Relaxed structures from a DFT study of interstitial H near the interface of amorphous HfO2 on monolayer MoS2

They can include metastable forms and reference structures, such as a clean host or a free molecule. Learned potentials proposed many of the starting structures, and made any amorphous part.

A periodic cell (H9Hf46Mo16O96S32, net moment 1 μB), relaxed in r2SCAN+rVV10:
199
Lattice="12.6898 0 0 0 10.9897 0 0 0 19.6023" pbc="T T T"
S 1.404 1.473 1.536
S 4.545 1.482 1.539
S 7.711 1.473 1.493
S 10.926 1.479 1.531
S 6.13 4.21 1.522
S 9.336 4.191 1.513
S 12.516 4.198 1.519
S 10.921 6.935 1.466
S 1.409 6.956 1.507
S 4.539 6.985 1.549
S 7.718 6.955 1.486
S 2.997 9.732 1.517
S 6.134 9.737 1.534
S 9.334 9.738 1.475
S 12.531 9.723 1.47
S 2.976 4.213 1.563
Mo 9.305 0.561 3.044
Mo 9.318 6.042 3.029
Mo 1.406 8.791 3.047
Mo 7.73 8.794 3.03
Mo 10.935 8.783 2.996
Mo 12.503 0.535 3.069
Mo 2.972 0.557 3.097
Mo 6.141 0.565 3.081
Mo 1.392 3.295 3.107
Mo 4.563 3.304 3.102
Mo 7.732 3.303 3.054
Mo 10.916 3.309 3.084
Mo 2.978 6.049 3.095
Mo 12.504 6.042 3.05
Mo 6.144 6.051 3.064
Mo 4.565 8.809 3.088
S 9.343 9.679 4.535
S 1.365 1.447 4.635
S 10.88 1.45 4.624
S 7.734 1.479 4.618
S 6.168 4.23 4.626
S 9.315 4.232 4.613
S 12.492 4.238 4.636
S 1.387 6.97 4.623
S 4.579 6.971 4.636
S 7.747 6.974 4.59
S 10.895 6.968 4.56
S 2.969 9.704 4.637
S 6.174 9.712 4.63
S 12.502 9.673 4.574
S 4.564 1.469 4.654
S 2.988 4.223 4.668
H 8.998 10.101 6.662
H 11.337 7.425 6.848
H 8.981 3.382 7.145
O 2.477 2.028 7.24
O 11.875 10.651 7.282
O 12.033 2.565 7.362
H 6.277 5.405 7.392
O 12.148 7.497 7.37
O 9.124 10.758 7.359
Hf 10.693 1.182 7.522
O 1.56 4.743 7.618
O 6.684 6.273 7.553
O 3.618 6.598 7.62
O 5.308 3.848 7.786
O 4.282 9.77 7.829
O 8.918 2.797 7.921
O 1.88 9.756 7.98
Hf 3.57 4.705 8.239
Hf 3.076 0.496 8.316
O 5.148 1.063 8.265
Hf 1.016 2.833 8.341
O 11.001 4.961 8.366
Hf 12.633 9.273 8.404
O 7.542 8.947 8.485
Hf 6.567 2.563 8.645
Hf 0.08 5.805 8.563
Hf 3.228 8.194 8.632
Hf 5.957 10.184 8.841
O 1.276 7.483 9.08
O 7.478 0.646 9.258
O 1.015 1.087 9.297
Hf 7.177 7.017 9.252
O 10.43 0.71 9.438
O 9.085 6.398 9.432
O 10.684 8.822 9.423
Hf 9.08 10.038 9.399
O 2.967 3.176 9.575
O 7.452 4.365 9.566
Hf 9.584 4.369 9.611
O 5.27 8.054 9.574
O 0.591 4.238 9.927
O 3.656 5.545 10.136
O 3.14 0.168 10.328
O 12.16 6.523 10.449
O 0.413 9.68 10.37
O 5.933 2.505 10.521
O 11.107 3.163 10.595
O 3.033 8.279 10.771
O 5.765 10.542 10.78
Hf 10.185 7.327 10.938
O 8.415 8.512 10.856
O 8.541 2.62 11.035
O 6.473 6.193 11.091
Hf 1.144 0.497 11.184
Hf 0.855 7.908 11.178
Hf 10.286 1.538 11.323
Hf 4.593 6.941 11.288
O 8.86 10.899 11.325
Hf 7.082 1.031 11.424
Hf 2.883 3.995 11.407
O 10.231 5.312 11.388
Hf 6.813 4.132 11.546
Hf 12.171 4.657 11.632
Hf 4.012 10.158 11.85
O 1.472 5.447 11.97
O 1.737 2.298 12.086
O 11.613 8.236 12.149
O 12.028 0.728 12.219
O 4.838 4.231 12.256
O 5.21 8.572 12.486
O 2.05 10.232 12.498
Hf 8.236 9.268 12.764
O 8.174 4.646 13.026
O 9.258 7.369 12.996
O 1.486 7.883 13.046
O 4.517 0.576 13.071
O 6.833 2.403 13.054
O 3.727 6.529 13.131
O 7.117 10.853 13.19
O 9.791 1.648 13.331
O 12.267 3.561 13.392
O 12.171 6.137 13.649
O 9.932 9.804 13.551
O 2.741 4.019 13.67
Hf 1.773 6.073 13.99
Hf 11.171 0.311 14.129
Hf 1.293 2.601 14.122
Hf 11.039 7.912 14.068
O 5.996 5.928 14.172
Hf 8.504 2.985 14.282
Hf 4.999 7.724 14.329
Hf 4.61 4.451 14.408
Hf 8.025 6.252 14.375
O 7.156 8.284 14.386
Hf 1.595 9.448 14.383
Hf 5.883 0.864 14.457
O 1.715 0.555 14.65
O 12.239 9.55 14.589
O 3.545 9.097 14.851
O 4.781 2.498 15.11
O 9.962 6.14 15.132
Hf 11.543 4.781 15.159
O 0.911 4.572 15.329
O 12.444 1.702 15.402
O 1.372 7.538 15.391
O 10.18 3.232 15.473
O 7.788 4.489 15.503
O 3.428 5.828 15.461
O 7.533 1.746 15.566
O 5.715 10.281 15.688
O 10.311 0.434 15.894
O 9.756 8.705 15.911
O 2.264 2.623 16.096
O 11.941 6.619 16.351
O 7.815 6.875 16.45
O 5.233 7.776 16.356
O 5.262 4.485 16.582
Hf 7.082 8.847 16.588
O 1.596 9.714 16.648
Hf 1.362 0.762 16.678
Hf 3.916 9.518 16.852
Hf 11.187 2.136 17.029
Hf 4.243 2.53 17.082
Hf 10.103 7.089 17.101
O 3.36 0.549 17.242
O 11.802 4.122 17.157
Hf 0.781 7.755 17.232
O 8.034 10.522 17.228
Hf 1.207 4.012 17.294
Hf 7.174 5.049 17.325
Hf 3.783 6.024 17.435
Hf 10.1 10.137 17.415
Hf 7.699 1.558 17.554
O 12.071 0.102 17.679
O 1.572 5.959 17.819
O 3.033 7.936 17.776
O 5.757 1.616 17.931
O 11.493 8.49 17.915
O 0.522 2.212 17.973
O 3.212 4.045 18.033
O 7.828 3.433 18.148
O 5.647 9.354 18.144
O 9.726 1.282 18.175
O 9.128 5.65 18.227
O 8.813 8.442 18.246
O 5.644 6.063 18.489
H 12.306 0.157 18.619
H 9.483 4.909 18.733
H 5.869 10.131 18.675
H 5.799 6.769 19.129
H 8.638 8.242 19.174

A periodic cell (H9Hf46Mo16O96S32, charge -1), relaxed in r2SCAN+rVV10:
199
Lattice="12.6898 0 0 0 10.9897 0 0 0 19.6023" pbc="T T T"
H 10.946 0.129 0.401
S 10.933 1.24 1.304
S 1.405 1.433 1.537
S 4.546 1.43 1.547
S 7.712 1.435 1.493
S 6.139 4.166 1.536
S 1.403 6.894 1.532
S 7.721 6.897 1.508
S 10.92 6.871 1.501
S 9.323 9.65 1.495
S 12.533 9.634 1.485
S 2.991 9.671 1.533
S 6.137 9.669 1.548
S 9.375 4.125 1.555
S 12.478 4.129 1.563
S 2.965 4.166 1.58
S 4.537 6.931 1.574
Mo 9.346 0.509 3.003
Mo 12.47 0.482 3.035
Mo 10.929 8.724 3.024
Mo 2.968 0.503 3.103
Mo 6.15 0.508 3.086
Mo 1.38 3.254 3.128
Mo 4.566 3.256 3.113
Mo 7.744 3.264 3.075
Mo 2.976 5.998 3.122
Mo 6.148 6 3.09
Mo 9.312 5.994 3.07
Mo 12.507 5.992 3.093
Mo 1.409 8.731 3.079
Mo 7.726 8.733 3.066
Mo 4.564 8.759 3.112
Mo 10.916 3.285 3.208
S 9.341 9.654 4.548
S 1.348 1.391 4.633
S 7.751 1.425 4.617
S 10.88 1.389 4.623
S 6.168 4.171 4.646
S 7.74 6.924 4.631
S 10.892 6.92 4.601
S 12.495 9.642 4.587
S 4.565 1.416 4.658
S 2.99 4.165 4.687
S 9.291 4.197 4.676
S 12.513 4.203 4.699
S 1.392 6.922 4.663
S 4.578 6.921 4.663
S 2.968 9.663 4.66
S 6.17 9.671 4.655
H 9 10.107 6.656
H 11.325 7.437 6.876
H 8.976 3.398 7.137
O 2.477 2.036 7.239
O 11.894 10.661 7.287
O 12.04 2.571 7.357
H 6.274 5.423 7.404
O 12.151 7.509 7.373
O 9.132 10.763 7.352
Hf 10.704 1.183 7.506
O 1.571 4.754 7.619
O 6.674 6.297 7.554
O 3.622 6.614 7.624
O 5.309 3.864 7.782
O 4.289 9.782 7.825
O 8.912 2.816 7.916
O 1.889 9.766 7.979
Hf 3.081 0.506 8.317
O 5.149 1.08 8.26
Hf 1.021 2.844 8.345
Hf 3.575 4.72 8.253
O 11.005 4.976 8.354
Hf 12.644 9.28 8.414
O 7.542 8.962 8.479
Hf 6.573 2.583 8.645
Hf 0.085 5.814 8.563
Hf 3.239 8.206 8.643
Hf 5.961 10.201 8.843
O 1.286 7.494 9.078
O 7.479 0.665 9.242
O 1.025 1.101 9.303
Hf 7.18 7.029 9.259
O 10.432 0.722 9.421
O 9.093 6.421 9.421
O 10.69 8.841 9.416
Hf 9.083 10.052 9.393
O 2.97 3.194 9.58
O 7.447 4.405 9.557
Hf 9.584 4.388 9.604
O 5.275 8.072 9.581
O 0.589 4.251 9.921
O 3.673 5.56 10.142
O 3.152 0.171 10.321
O 12.163 6.537 10.441
O 0.429 9.69 10.371
O 5.931 2.531 10.514
O 11.107 3.187 10.577
O 3.042 8.286 10.779
O 8.421 8.531 10.848
O 5.775 10.564 10.779
Hf 10.191 7.346 10.939
O 8.541 2.647 10.998
O 6.484 6.222 11.1
Hf 1.149 0.512 11.195
Hf 0.859 7.914 11.184
Hf 10.293 1.558 11.304
Hf 4.599 6.953 11.309
O 8.858 10.924 11.308
Hf 7.087 1.059 11.419
Hf 2.898 4.008 11.425
O 10.232 5.33 11.382
Hf 6.819 4.157 11.549
Hf 12.176 4.673 11.632
Hf 4.019 10.175 11.853
O 1.486 5.465 11.961
O 1.768 2.302 12.089
O 11.621 8.254 12.13
O 12.027 0.755 12.193
O 4.851 4.272 12.26
O 5.23 8.596 12.486
O 2.062 10.249 12.499
Hf 8.24 9.295 12.758
O 6.838 2.436 13.03
O 8.175 4.68 13.026
O 9.263 7.392 12.989
O 1.493 7.896 13.044
O 4.525 0.612 13.051
O 3.74 6.56 13.153
O 7.125 10.885 13.182
O 9.79 1.695 13.289
O 12.298 3.587 13.365
O 9.938 9.831 13.517
O 2.76 4.037 13.671
O 12.182 6.161 13.653
Hf 1.772 6.083 13.995
Hf 11.16 0.36 14.136
Hf 1.311 2.601 14.137
Hf 11.043 7.947 14.065
O 6.009 5.963 14.188
Hf 8.521 3.021 14.276
Hf 5.022 7.764 14.341
Hf 5.885 0.891 14.449
Hf 4.621 4.482 14.437
Hf 8.044 6.29 14.39
O 7.18 8.323 14.396
Hf 1.592 9.461 14.39
O 12.241 9.594 14.55
O 1.7 0.548 14.668
O 3.546 9.105 14.843
O 4.77 2.513 15.117
O 9.986 6.177 15.132
Hf 11.557 4.791 15.169
O 12.431 1.763 15.335
O 0.926 4.573 15.323
O 10.178 3.279 15.445
O 1.353 7.543 15.386
O 7.512 1.797 15.535
O 7.801 4.532 15.505
O 3.42 5.833 15.478
O 5.702 10.302 15.662
O 10.168 0.537 15.807
O 9.908 8.72 15.879
O 2.247 2.605 16.103
O 11.975 6.566 16.406
O 5.24 7.806 16.367
O 7.844 6.933 16.466
O 5.274 4.513 16.583
Hf 7.08 8.897 16.602
O 1.625 9.685 16.648
Hf 1.265 0.729 16.715
Hf 3.89 9.524 16.852
Hf 11.209 2.104 17.024
Hf 4.218 2.476 17.085
O 11.819 4.101 17.149
Hf 10.155 7.119 17.111
O 8.066 10.542 17.168
O 3.328 0.54 17.285
Hf 1.211 3.996 17.295
Hf 7.19 5.077 17.328
Hf 0.808 7.742 17.253
O 12.056 0.134 17.402
Hf 3.792 6.001 17.449
Hf 10.243 10.194 17.365
Hf 7.725 1.566 17.509
O 1.611 5.937 17.842
O 3.054 7.926 17.796
O 5.776 1.579 17.9
O 11.584 8.476 17.929
O 0.526 2.223 18.001
O 3.235 4.012 18.04
O 7.803 3.445 18.141
O 5.641 9.444 18.14
O 9.727 1.312 18.169
O 9.152 5.664 18.219
O 8.916 8.511 18.236
O 5.659 6.08 18.504
H 5.834 10.294 18.563
H 9.512 4.918 18.716
H 5.816 6.801 19.126
H 8.787 8.365 19.18

A periodic cell (H9Hf46Mo16O96S32, charge -1), relaxed in r2SCAN+rVV10:
199
Lattice="12.6898 0 0 0 10.9897 0 0 0 19.6023" pbc="T T T"
S 1.115 1.184 1.52
S 4.277 1.183 1.516
S 7.459 1.184 1.498
S 10.635 1.193 1.529
S 2.687 3.924 1.525
S 5.863 3.934 1.494
S 9.062 3.933 1.508
S 12.224 3.928 1.507
S 1.117 6.691 1.499
S 4.266 6.691 1.524
S 7.46 6.695 1.509
S 10.635 6.683 1.486
S 2.705 9.44 1.516
S 9.018 9.439 1.544
S 12.225 9.445 1.488
S 5.866 9.423 1.55
Mo 7.458 3.025 3.048
Mo 10.641 8.516 3.04
Mo 2.696 0.273 3.086
Mo 5.869 0.273 3.078
Mo 9.041 0.281 3.074
Mo 12.22 0.267 3.074
Mo 1.112 3.015 3.085
Mo 4.287 3.018 3.069
Mo 10.64 3.034 3.086
Mo 2.695 5.764 3.068
Mo 5.872 5.764 3.055
Mo 9.045 5.773 3.053
Mo 12.224 5.773 3.052
Mo 1.115 8.516 3.064
Mo 4.278 8.516 3.09
Mo 7.442 8.504 3.103
S 1.103 1.179 4.639
S 4.287 1.191 4.636
S 7.449 1.205 4.626
S 10.627 1.199 4.639
S 2.711 3.938 4.633
S 5.879 3.937 4.609
S 9.035 3.951 4.619
S 12.226 3.966 4.625
S 1.117 6.682 4.621
S 4.29 6.669 4.622
S 7.458 6.665 4.622
S 10.63 6.687 4.601
S 2.689 9.425 4.641
S 9.053 9.412 4.606
S 12.22 9.415 4.602
S 5.862 9.435 4.658
H 9.03 10.128 6.684
H 11.29 7.481 6.976
H 9.051 3.436 7.148
O 2.508 2.068 7.2
O 12.098 2.609 7.329
O 11.972 10.713 7.261
O 12.172 7.561 7.362
O 9.216 10.794 7.356
Hf 10.767 1.22 7.533
H 6.343 5.478 7.462
O 1.648 4.817 7.604
O 6.74 6.358 7.59
O 3.686 6.69 7.647
O 5.381 3.936 7.8
O 4.358 9.859 7.819
O 8.983 2.846 7.92
O 1.954 9.844 7.978
Hf 3.149 0.58 8.319
O 5.224 1.151 8.259
Hf 1.079 2.905 8.322
Hf 3.65 4.793 8.281
O 11.07 5.03 8.346
Hf 0.016 9.334 8.408
O 7.615 9.027 8.487
Hf 0.153 5.874 8.562
Hf 3.302 8.293 8.646
Hf 6.651 2.642 8.66
Hf 6.031 10.266 8.854
O 1.339 7.572 9.052
O 7.561 0.722 9.246
O 1.095 1.182 9.309
Hf 7.267 7.101 9.287
O 10.525 0.759 9.439
O 9.174 6.478 9.441
O 10.767 8.893 9.418
Hf 9.158 10.1 9.413
O 3.033 3.25 9.566
Hf 9.668 4.44 9.623
O 7.535 4.454 9.566
O 5.351 8.159 9.586
O 0.64 4.315 9.887
O 3.783 5.6 10.162
O 3.226 0.233 10.321
O 12.248 6.601 10.446
O 0.496 9.765 10.358
O 6.013 2.588 10.526
O 11.191 3.233 10.587
O 3.104 8.343 10.766
O 5.851 10.642 10.784
O 8.502 8.584 10.859
O 8.633 2.698 11.007
Hf 10.28 7.397 10.968
O 6.557 6.286 11.107
Hf 1.218 0.576 11.198
Hf 0.921 7.996 11.182
Hf 10.391 1.604 11.332
Hf 4.674 7.04 11.309
O 8.951 10.976 11.319
Hf 7.182 1.119 11.431
Hf 3.022 4.042 11.441
O 10.322 5.379 11.386
Hf 6.908 4.216 11.559
Hf 12.276 4.73 11.633
O 1.601 5.485 11.944
Hf 4.104 10.263 11.869
O 1.875 2.351 12.086
O 11.703 8.334 12.143
O 12.117 0.809 12.227
O 4.957 4.313 12.281
O 5.303 8.675 12.484
O 2.14 10.311 12.494
Hf 8.346 9.355 12.777
O 6.936 2.492 13.037
O 8.26 4.74 13.029
O 9.365 7.449 12.997
O 1.575 7.957 13.029
O 4.616 0.692 13.063
O 3.837 6.632 13.149
O 7.212 10.939 13.182
O 9.865 1.731 13.306
O 12.4 3.624 13.348
O 12.266 6.195 13.57
O 10.029 9.887 13.562
O 2.873 4.084 13.671
Hf 1.889 6.142 13.971
Hf 1.417 2.644 14.134
Hf 11.149 7.99 14.106
Hf 11.224 0.427 14.201
O 6.094 6.031 14.194
Hf 8.615 3.091 14.289
Hf 5.137 7.843 14.35
Hf 8.129 6.349 14.393
O 7.277 8.386 14.382
Hf 1.692 9.526 14.389
Hf 5.993 0.962 14.46
Hf 4.72 4.541 14.453
O 12.336 9.652 14.591
O 1.821 0.607 14.678
O 3.664 9.204 14.84
O 4.88 2.576 15.14
Hf 11.665 4.849 15.106
O 10.056 6.183 15.11
O 12.545 1.821 15.329
O 1.033 4.646 15.289
O 10.295 3.353 15.4
O 1.518 7.608 15.36
O 7.621 1.852 15.542
O 7.857 4.571 15.518
O 3.513 5.899 15.472
O 5.855 10.382 15.68
O 10.272 0.631 15.894
O 9.947 8.737 15.882
O 2.353 2.676 16.1
O 12.049 6.755 16.205
O 7.933 6.986 16.441
O 5.372 7.903 16.367
O 5.329 4.59 16.594
Hf 7.244 8.988 16.63
O 1.709 9.751 16.644
Hf 1.352 0.802 16.722
Hf 4.012 9.599 16.851
Hf 11.304 2.214 17.037
Hf 4.314 2.538 17.103
O 11.925 4.242 17.109
Hf 10.219 7.129 17.081
Hf 0.893 7.823 17.2
O 3.407 0.604 17.296
Hf 1.312 4.079 17.265
Hf 7.229 5.154 17.333
O 8.222 10.638 17.306
Hf 3.869 6.073 17.445
Hf 10.403 10.192 17.441
O 12.163 0.226 17.46
Hf 7.826 1.669 17.524
O 1.671 6.031 17.815
O 3.168 8.005 17.788
O 5.842 1.585 17.889
O 11.673 8.462 17.926
O 0.628 2.335 18.002
O 3.314 4.098 18.057
O 9.268 5.581 18.119
O 5.768 9.544 18.142
O 9.765 1.834 18.176
O 8.909 8.426 18.208
O 7.61 3.533 18.253
H 9.637 4.773 18.494
O 5.723 6.221 18.506
H 5.953 10.433 18.491
H 5.89 7.066 18.941
H 8.899 8.708 19.134
H 10.242 10.41 19.34

A periodic cell (H9Hf46Mo16O96S32, charge -1), relaxed in r2SCAN+rVV10:
199
Lattice="12.6898 0 0 0 10.9897 0 0 0 19.6023" pbc="T T T"
H 0.876 10.333 0.344
S 12.606 9.764 1.228
S 1.36 1.442 1.512
S 4.505 1.433 1.532
S 7.667 1.41 1.517
S 10.837 1.423 1.535
S 9.278 4.148 1.531
S 6.08 4.16 1.527
S 12.443 4.154 1.527
S 1.327 6.889 1.491
S 4.487 6.934 1.546
S 7.67 6.91 1.522
S 10.848 6.935 1.519
S 2.968 9.689 1.495
S 6.097 9.678 1.548
S 9.303 9.657 1.546
S 2.916 4.164 1.555
Mo 12.459 0.459 3.007
Mo 1.331 8.773 2.979
Mo 2.923 0.511 3.08
Mo 6.085 0.51 3.096
Mo 9.245 0.492 3.083
Mo 1.331 3.248 3.107
Mo 7.673 3.247 3.073
Mo 10.861 3.248 3.097
Mo 4.505 3.253 3.101
Mo 2.914 6.005 3.084
Mo 6.084 5.999 3.079
Mo 9.254 5.984 3.076
Mo 12.424 5.995 3.068
Mo 7.665 8.74 3.083
Mo 4.51 8.758 3.095
Mo 10.84 8.718 3.152
S 1.297 1.379 4.616
S 7.669 1.427 4.645
S 10.845 1.386 4.63
S 6.1 4.174 4.638
S 9.256 4.156 4.641
S 12.437 4.182 4.646
S 1.323 6.945 4.601
S 4.502 6.919 4.641
S 7.673 6.908 4.63
S 10.83 6.872 4.638
S 9.246 9.634 4.62
S 12.474 9.637 4.572
S 2.883 9.651 4.612
S 4.494 1.418 4.657
S 2.922 4.18 4.662
S 6.09 9.663 4.661
H 8.963 10.141 6.666
H 11.322 7.434 6.876
H 8.984 3.404 7.143
O 2.476 2.044 7.234
O 11.882 10.668 7.28
O 12.039 2.584 7.359
H 6.272 5.428 7.417
O 12.149 7.515 7.371
O 9.125 10.789 7.366
Hf 10.701 1.198 7.516
O 1.574 4.763 7.619
O 6.676 6.3 7.566
O 3.625 6.619 7.637
O 5.31 3.871 7.79
O 4.29 9.793 7.824
O 8.919 2.823 7.922
O 1.889 9.778 7.978
Hf 3.082 0.517 8.316
O 5.152 1.089 8.263
Hf 1.022 2.853 8.344
Hf 3.577 4.725 8.263
O 11.003 4.988 8.355
Hf 12.642 9.29 8.402
O 7.545 8.972 8.483
Hf 0.086 5.822 8.566
Hf 3.238 8.219 8.64
Hf 6.576 2.589 8.653
Hf 5.962 10.209 8.846
O 1.285 7.504 9.076
O 7.479 0.673 9.252
O 1.028 1.109 9.3
Hf 7.184 7.04 9.265
O 10.44 0.727 9.428
O 9.095 6.426 9.427
O 10.692 8.846 9.417
Hf 9.087 10.06 9.398
O 2.968 3.196 9.584
O 7.454 4.404 9.565
Hf 9.59 4.395 9.608
O 5.278 8.083 9.582
O 0.58 4.256 9.913
O 3.684 5.553 10.154
O 3.154 0.176 10.323
O 12.175 6.543 10.448
O 0.425 9.701 10.362
O 5.934 2.535 10.522
O 11.108 3.19 10.583
O 3.044 8.291 10.774
O 5.775 10.569 10.783
Hf 10.198 7.35 10.94
O 8.426 8.534 10.853
O 8.544 2.649 11.009
O 6.486 6.224 11.103
Hf 1.153 0.516 11.191
Hf 0.861 7.933 11.18
Hf 10.297 1.562 11.311
Hf 4.602 6.962 11.304
O 8.863 10.927 11.313
Hf 7.091 1.061 11.425
Hf 2.919 3.998 11.437
O 10.241 5.336 11.384
Hf 6.83 4.159 11.556
Hf 12.184 4.673 11.636
Hf 4.022 10.181 11.857
O 1.496 5.439 11.968
O 1.778 2.298 12.093
O 11.627 8.261 12.132
O 12.034 0.757 12.195
O 4.866 4.258 12.274
O 5.229 8.599 12.49
O 2.058 10.241 12.493
Hf 8.249 9.295 12.763
O 6.847 2.433 13.04
O 8.188 4.678 13.033
O 9.272 7.391 12.993
O 1.5 7.886 13.04
O 4.527 0.612 13.059
O 3.748 6.553 13.146
O 7.128 10.88 13.184
O 9.799 1.693 13.297
O 12.303 3.58 13.369
O 9.945 9.832 13.522
O 2.775 4.026 13.681
O 12.189 6.154 13.657
Hf 1.782 6.074 13.994
Hf 11.174 0.358 14.136
Hf 1.319 2.595 14.141
Hf 11.051 7.942 14.065
O 6.02 5.957 14.19
Hf 8.531 3.017 14.284
Hf 5.027 7.753 14.339
Hf 4.635 4.473 14.444
Hf 8.055 6.287 14.396
O 7.187 8.318 14.399
Hf 1.598 9.453 14.388
Hf 5.894 0.885 14.455
O 12.25 9.59 14.55
O 1.707 0.539 14.667
O 3.551 9.095 14.842
O 4.784 2.505 15.127
O 9.998 6.171 15.138
Hf 11.565 4.78 15.177
O 12.441 1.757 15.345
O 0.936 4.563 15.325
O 1.355 7.534 15.384
O 7.523 1.789 15.542
O 10.185 3.27 15.46
O 7.811 4.53 15.509
O 3.434 5.83 15.477
O 5.704 10.294 15.665
O 10.183 0.532 15.809
O 9.929 8.708 15.875
O 2.26 2.594 16.105
O 11.989 6.541 16.425
O 5.244 7.796 16.366
O 7.855 6.93 16.476
O 5.29 4.508 16.587
Hf 7.081 8.888 16.602
O 1.638 9.676 16.646
Hf 1.278 0.719 16.717
Hf 3.897 9.515 16.852
Hf 11.222 2.088 17.039
Hf 4.232 2.463 17.092
Hf 10.174 7.114 17.118
O 11.833 4.083 17.158
O 8.076 10.528 17.151
O 3.341 0.531 17.289
Hf 1.225 3.985 17.295
Hf 7.206 5.068 17.333
Hf 0.826 7.729 17.254
O 12.072 0.123 17.409
Hf 3.808 5.993 17.45
Hf 10.257 10.186 17.358
Hf 7.741 1.549 17.515
O 1.632 5.923 17.841
O 3.062 7.917 17.798
O 5.793 1.569 17.907
O 11.611 8.474 17.921
O 0.543 2.212 18.008
O 3.251 4 18.041
O 7.827 3.431 18.138
O 5.649 9.428 18.141
O 9.744 1.27 18.184
O 9.17 5.652 18.214
O 8.953 8.514 18.249
O 5.676 6.075 18.505
H 5.843 10.271 18.578
H 9.54 4.9 18.692
H 5.834 6.799 19.123
H 8.846 8.414 19.202
